compound	symmetry	system	functional	remark	result
Ag₂TlAsS₄	I222, No. 23	(100) slab, 10.0 Å thick film	r2SCAN	doubtful: the cells may differ in a second way, such as a distortion that only some of them made, so their differences needn't come from the stated change	electron affinity 4.13 eV
Mg₂Pd₅Au₅	C2/m, No. 12	neutral V_Au center (next to 3 Au, 2 Mg and 7 Pd), 36-atom host supercell, chemical potentials taken from the elemental phases	PBEsol	-	ΔEf 1.60 eV
Sc₃Si	Pnma, No. 62	(100) slab, 10.7 Å thick film	r2SCAN	-	E_vac − EF 3.61 eV
Ti₇Nb₃	C2/m, No. 12	-	HSE06	doubtful: it includes the strain energy of another functional's geometry	enthalpy of formation 0.12 eV per atom
ScPd5Zn4	P4/mmm	(101) surface, 9.3 Å film	PBEsol	-	surface energy σ 1.71 J/m2
HfTi₂Al₄	I4/mmm, No. 139	(101) slab, 4.1 Å thick film	HSE06	-	DOS near EF (about ±0.2 eV) 0.917 states/eV per atom
dimolybdenum carbide (Mo₂C)	Pnnm, No. 58	neutral V_C center, 24-atom cell, Mo-rich growth conditions	HSE06	doubtful: it includes the strain energy of another functional's geometry	ΔEf 0.96 eV
Hf₅Sn₃B₄N₄	Cm, No. 8	-	r2SCAN	doubtful: it includes the strain energy of another functional's geometry	excess enthalpy over a mechanical mixture of Cmcm Hf₂BN and Cmcm Sn₂BN -48.58 meV/atom
HfZrRuSi₂	C2/m, No. 12	-	MACE-MPA-0 (machine-learned potential)	-	incompressibility 161 GPa
Hf2MoZn2	Cmmm	(100) surface, 5.4 Å film	r2SCAN	-	mean nearest-neighbour distance 2.595 angstrom; geometric slab thickness excluding atomic radii 4.168 angstrom; closest atom–atom distance 2.271 angstrom
NbMnRuIr	F4̄3m, No. 216	-	r2SCAN	-	wavenumber of the lowest-lying optical phonon at the Brillouin zone centre (negative if imaginary) 179.4 cm-1
Fe₂Pd₈Ag	C2/m, No. 12	(100) slab, 19.8 Å thick film	r2SCAN	-	magnetic moment per atom 0.84 μB/atom